| Compound | Symmetry | System | Functional | Remark | Net p spin on the atom (in its PAW sphere) [electrons] |
|---|---|---|---|---|---|
| HfO2 | Pca21 | N on O's site, charge 0, spin 1/2, on the O site with 3 Hf at a mean 2.10 Å, about C1 symmetry, nucleus: O with 3 Hf at 2.03 to 2.14 Å, 2.81 Å from the atom with the most spin | hybrid DFT (HSE06) | the electron may be partly the host's own | 0.019 |
| low quartz (SiO2) | - | missing oxygen atom, charge +1, spin 1/2, about C1 symmetry, nucleus: O with 2 Si at 1.61 to 1.62 Å, 1.62 Å from the atom with the most spin, the 3rd highest in isotropic coupling's size of 3 such | hybrid DFT (HSE06) | this charge is never the stable one | 0.055 |
| α-Al2O3 | No. 167 | missing oxygen atom, charge +1, spin 1/2, about C2 symmetry, nucleus: O with 4 Al at 1.84 to 1.98 Å, 1.84 Å from the atom with the most spin, mean of 2 alike | hybrid DFT (HSE06) | - | 0.011 |
| monoclinic ZrO2 | - | magnesium substitutional on zirconium, charge -1, spin 1/2, about C1 symmetry, nucleus: O with 1 Mg at 2.18 Å and 2 Zr at 2.20 to 2.25 Å, with the most spin | hybrid DFT (HSE06) | this charge is never the stable one | 0.693 |
| α-GaN | - | native nitrogen interstitial paired with a boron substitutional on gallium, charge +2, spin 1/2, about Cs symmetry, nucleus: N with 2 N at 1.39 Å and 1 B at 1.45 Å, part of the defect and with the most spin | hybrid DFT (HSE06) | - | 0.408 |
| beta-Ga2O3 | - | native gallium interstitial, charge +2, spin 1/2, about Cs symmetry, nucleus: O with 4 Ga at 1.90 to 2.12 Å, 1.9 Å from the atom with the most spin, mean of 2 alike | hybrid DFT (HSE06) | this charge is never the stable one | 0.047 |
| wurtzite ZnO | - | tin substitutional on zinc, charge +1, spin 1/2, about C3v symmetry, nucleus: O with 4 Zn at 1.95 to 1.97 Å, 4.99 Å from the atom with the most spin, mean of 3 alike | hybrid DFT (HSE06) | probably depends on the cell's size | 0.003 |
| ZnGaInO4 | No. 10 | antisite zinc on the gallium sublattice paired with a nitrogen substitutional on oxygen, Ga and Zn ordered in rows, charge +3, spin 1/2, on the O site with 1 Ga and 3 In at a mean 2.15 Å, about C1 symmetry, nucleus: O with 1 N at 1.35 Å and 3 Zn at 2.07 to 2.19 Å, 1.35 Å from the atom with the most spin | hybrid DFT (HSE06) | - | 0.087 |
| anatase TiO2 | - | hydrogen interstitial paired with a nitrogen substitutional on oxygen, charge +1, spin 1/2, about Cs symmetry, nucleus: O with 3 Ti at 1.92 to 2.05 Å, 2.55 Å from the atom with the most spin, mean of 2 alike | hybrid DFT (HSE06) | this charge is never the stable one | 0.045 |
| ZrHfO4 | No. 7 | nitrogen substitutional on oxygen, polar orthorhombic phase, Hf and Zr in alternate (001) planes, charge 0, spin 1/2, on the O site with 2 Hf and 1 Zr at a mean 2.11 Å, about C1 symmetry, nucleus: O with 2 Hf at 2.13 to 2.26 Å and 2 Zr at 2.13 to 2.28 Å, 2.84 Å from the atom with the most spin | hybrid DFT (HSE06) | this charge is never the stable one | 0.018 |
| sinoite (Si2N2O) | - | oxygen divacancy, charge +1, spin 1/2, about Cs symmetry, nucleus: N with 3 Si at 1.69 to 1.75 Å, 1.69 Å from the atom with the most spin, mean of 2 alike | hybrid DFT (HSE06) | this charge is never the stable one | 0.035 |